When HgBeS2 [I-42d] is calculated with PBEsol, with HSE06's band energies, the hole weighted mobility μ_w (mobility × DOS mass^(3/2)) is 24 cm² V⁻¹ s⁻¹ and the in-plane hole mobility (ab plane of a tetragonal, trigonal or hexagonal crystal) is 24 cm² V⁻¹ s⁻¹.
We ran DFT (r2SCAN) on the (111) face of clathrate-I Ge19Sb4I4 (remark: may be polar) and found that its surface formation energy is 0.63 J/m².
We ran Eliashberg theory (on r2SCAN's linear response, with PBEsol's spin-orbit correction) on SrAuIn [Pnma, #62] and found that its Sommerfeld coefficient γ (r2SCAN, SOC-corrected where applicable) is 3.27 mJ/(mol K²), its T_c (anisotropic Eliashberg, r2SCAN, any SOC correction included) is 0.0 K, its electron-phonon coupling strength is 0.31, its T_c (isotropic Migdal–Eliashberg) is 0.0 K, its electron–phonon coupling constant times mean square phonon energy (r2SCAN, including any spin–orbit correction) is 29 meV² and its α²F-weighted log-average phonon energy from r2SCAN, including any correction for SOC is 7.7 meV.
We ran DFT (r2SCAN) on α-PbO2-type GeO2 [Pbcn] and found that its G is 148 GPa and its E is 375 GPa. Experimentally, GeO2 (amorphous) has a Young's modulus of 43 GPa. Experimentally, GeO2 (rutile structure, P42/mnm) has a shear modulus of 150.8 GPa (298 K, isotropic average).
When LiNiMnO4 [Imma, #74] is calculated with Boltzmann equation in r2SCAN (remark: without scattering by spins), the ratio of the largest to the smallest principal lattice thermal conductivity at room temperature calculated with r2SCAN is 1.34, the lattice thermal conductivity along the least conductive direction at room temperature (r2SCAN) is 17.05 W/m·K and the r2SCAN BTE lattice thermal conductivity at room temperature, averaged over x, y and z is 20.72 W/m·K.
We ran r2SCAN+rVV10 on HfCoBi [Pmma, #51] and found that its net spin moment is 0.00 μ_B/atom.
When Ca3NiSn3 [C2/m, #12] is calculated with r2SCAN+rVV10, for the best-conducting or the mean polarisation (remark: above a zero of ε1 at 1.28 eV that is too damped to count), the energy of the first plasmon for the polarisation of highest conductivity or averaged over polarisations is 12.95 eV.
We ran DFT (r2SCAN) on the (110) face of KCuO [I4/mmm, #139] and found that its surface formation energy is 0.28 J/m².
When the (211) surface of TiCrAs2 [Pmma] is calculated with DFT (r2SCAN), the vacuum work function is 4.53 eV.
When YScSe3 [Pnma] is calculated with DFT (r2SCAN), the bulk modulus K is 67 GPa.
When CaSnO3 [Pnma, #62] is calculated with Boltzmann equation in r2SCAN, the Wigner coherence term as a fraction of the total lattice thermal conductivity at room temperature (r2SCAN, Boltzmann transport) is 7.86 %, the κ_L anisotropy (max/min) at room temperature from the r²SCAN phonon BTE is 1.07, the lattice thermal conductivity along the least conductive direction at room temperature (r2SCAN) is 6.58 W/m·K, the average relative linewidth ⟨Γ/ω⟩ at room temperature from the r2SCAN phonon Boltzmann equation is 1.96 % and the r2SCAN BTE lattice thermal conductivity at room temperature, averaged over x, y and z is 6.86 W/m·K. In the lab, it shows a thermal conductivity of 0.0333 W/(cm K) (338.6 K, specimen density 5.08 g/cm3, 0.57% water absorption).
When Ta4Ni3 [P6/mmm, #191] is calculated with DFT (r2SCAN), the atomic volume is 14.6 Å³/atom.
We ran hybrid DFT (HSE06) on K3LiP2O7 [C2221] and found that its calculated E_g^dir is 7.03 eV.
When In2SnTe [I-42d] is calculated with Boltzmann equation in r2SCAN+rVV10, the Wigner coherence term as a fraction of the total lattice thermal conductivity at room temperature (r2SCAN, Boltzmann transport) is 2.00 %, the κ_L anisotropy (max/min) at room temperature from the r²SCAN phonon BTE is 1.13, the worst-direction phonon thermal conductivity k_ph at room temperature (Boltzmann transport, r2SCAN) is 3.66 W/m·K, the average relative linewidth ⟨Γ/ω⟩ at room temperature from the r2SCAN phonon Boltzmann equation is 2.00 % and the r2SCAN BTE lattice thermal conductivity at room temperature, averaged over x, y and z is 3.97 W/m·K.
When AgMnO2 [C2/m, #12] is calculated with r2SCAN+U, the bulk modulus K is 122 GPa.
When the (310) surface of Cd3ZnSe4 [P-43m] is calculated with DFT (r2SCAN) (remark: perhaps lowered by a distortion), the surface formation energy is 0.50 J/m².
When TmAl3C3 [P63/mmc] is calculated with hybrid DFT (HSE06), the mass density is 5.57 g/cm³ and the energy above the lowest-energy combination of other phases is -112 meV/atom.
We ran Boltzmann equation in r2SCAN+U on ilmenite-type MnGeO3 and found that its off-diagonal share of the phonon thermal conductivity at room temperature in an r2SCAN+U BTE calculation is 3.00 % and its r2SCAN+U average phonon linewidth-to-frequency ratio at room temperature is 1.8 %.
When Y3GaN [Pm-3m] is calculated with DFT (r2SCAN), the bulk modulus K is 95 GPa.
We ran isotropic Eliashberg theory in r2SCAN on CaLa2In3 [P-3m1, #164] and found that its superconducting critical temperature T_c (isotropic Migdal–Eliashberg, r2SCAN, with any spin–orbit coupling correction) is 1.1 K.
When Ca2InRuO6 [C2/m, #12] is calculated with DFT (r2SCAN), the bulk modulus K is 165 GPa.
When MnTi2S6 [C2/m, #12] is calculated with hybrid DFT (HSE06), the calculated E_g^dir is 0.88 eV.
When NiSn(BO3)2 [R-3, #148] is calculated with DFT (r2SCAN) (remark: the magnetic order is undecided), the net spin moment is 0.20 μ_B/atom.
We ran Boltzmann equation in PET-MAD, on a structure that the potential relaxed and DFT didn't on SrO2 [I4/mmm, #139] (temperature: 300) and found that its average phonon broadening relative to mode frequency at room temperature from the BTE with a machine-learning force field is 40.34 %.